Task: estimate the WC result for a neutral Li vacancy (V_{Li}) (site 5 of 5) in Li8 O16 Se3 Te1 (P2, No. 3) (28-atom cell) (remark: doubtful: the cell, or its vacuum, may be too small for this result).
Answer: largest spin moment on one atom 0.300 μB

Task: estimate the DFT-HSE06 result for a Mo dopant on an Al site (Mo_{Al}) in scandium orthoaluminate perovskite (Pnma, No. 62) (1 in 8) (remark: doubtful: two programs disagree under PBEsol).
Answer: largest spin moment on one atom 1.777 μB

Q: What does PBEsol+SOC give for Co1 O6 Ru1 Sr1 (P312, No. 149)?
A: The largest spin moment on one atom is 0.619 μB and the largest orbital moment on one atom, in size is 0.052 μB.

Task: estimate the DFT-r2SCAN result for a N dopant on an O site (N_{O}) (2-fold site) in trisilver arsenate (P1̄, No. 2) (1 in 16).
Answer: largest spin moment on one atom 0.212 μB

Q: What does PBE0 give for a Ru dopant on a Si site (Ru_{Si}) in tribarium silicate (I4/mcm, No. 140) (1 in 4) (remark: doubtful: differences from other cells or methods may come from unequal k-meshes, smearings or other settings)?
A: The largest spin moment on one atom is 1.045 μB.

Task: estimate the mBEEF result for F5 Sr1 Ti1 (C2/c, No. 15).
Answer: largest spin moment on one atom 0.960 μB

Q: What does DFT-HSE06 give for MoWP2O8F2 (P-1)?
A: The largest spin moment on one atom is 2.343 μB.

Task: estimate the DFT-PBEsol result for Nb4 O12 V1 (P1, No. 1).
Answer: largest spin moment on one atom 0.710 μB

Task: estimate the DFT-HSE06 result for a Ti dopant on a Ru site (Ti_{Ru}) in Cu1 O4 Ru1 (Pnc2, No. 30) (1 in 4).
Answer: largest spin moment on one atom 1.654 μB

Task: estimate the r2SCAN+D3(BJ)-ATM result for a freestanding sheet of 2H-vanadium(IV) selenide (P6₃/mmc, No. 194) (1 layer).
Answer: largest spin moment on one atom 1.113 μB and orbital moment of the most magnetic element -0.010 μB

Task: estimate the PBEsol+SOC result for Ta2VO6 (P42/mnm) (remark: not the ground state).
Answer: largest spin moment on one atom 2.303 μB and largest orbital moment on one atom, in size 0.055 μB

Q: What does r2SCAN+rVV10 give for Cu4 Ge1 Ni2 O10 Si1 (Cm, No. 8)?
A: The largest spin moment on one atom is 1.696 μB.

Q: What does DFT-HSE06 give for Np4 O3 S1 (Pm3̄m, No. 221)?
A: The largest spin moment on one atom is 3.413 μB.

Task: estimate the DFT-r2SCAN result for a (100) slab of Co1 La1 Sb2 (P4/nmm, No. 129) (4.3 Å film).
Answer: largest spin moment on one atom 0.000 μB

Q: What does DFT (LDA) give for TiGa13Al2As16 (R3)?
A: The largest spin moment on one atom is 0.567 μB.

Q: What does DFT-r2SCAN give for a (111) film of Cs2MnBr6 (about 12 Å thick (on the ordered crystal's own axes), with Tl for the outermost Cs)?
A: The largest spin moment on one atom is 3.236 μB.